Simulation summary

According to r²SCAN+rVV10, hexagonal Lu (101̄0) on a cubic ScB₁₂ (100) substrate, lattice match 3 has a work of separation (WoS) of 4.48 J m⁻², a smallest cross-interface atomic separation of 2.28 angstrom and a work function of the film minus that of the substrate of -1.47 eV.

According to r²SCAN+rVV10, trigonal Si₃N₄ (101̄0) on a cubic CeO₂ (110) substrate has a work of separation (WoS) of 2.53 J m⁻², a smallest cross-interface atomic separation of 1.61 angstrom and an interface dipole of 2.17 eV.

At the r²SCAN+rVV10 level, cubic MgSc₂S₄ (100) on a cubic MgIn₂S₄ (100) substrate shows a work of separation (WoS) of 2.25 J m⁻², a smallest cross-interface atomic separation of 2.44 angstrom and an interface dipole of 0.304 eV.

According to r²SCAN+rVV10, hexagonal PtSn (101̄1) on a cubic V (110) substrate, lattice match 4 has a work of separation (WoS) of 3.86 J m⁻², a smallest cross-interface atomic separation of 2.48 angstrom and a work function of the film minus that of the substrate of -0.192 eV.

At the r²SCAN+rVV10 level, orthorhombic Ta₃N₅ (001) on a tetragonal BaMoO₄ (101) substrate, lattice match 2 shows a work of separation (WoS) of 1.19 J m⁻², a smallest cross-interface atomic separation of 2.03 angstrom and an interface dipole of 1.56 eV.

At the r²SCAN+rVV10 level, monoclinic Cu₆Sn₅ (001) on a tetragonal HfO₂ (001) substrate (remark: this method failed a lab check: work of separation) shows a work of separation (WoS) of 0.665 J m⁻².

According to r²SCAN+rVV10, Im-3m Na(100) on Fm-3m YSb(100) has a work of separation (WoS) of 0.570 J m⁻², a smallest cross-interface atomic separation of 3.05 angstrom and a work function of the film minus that of the substrate of -1.40 eV.

According to r²SCAN+rVV10, orthorhombic Sr₃As₄ (010) on a cubic AlAs (110) substrate has a work of separation (WoS) of 0.956 J m⁻², a smallest cross-interface atomic separation of 2.50 angstrom and an interface dipole of -1.24 eV.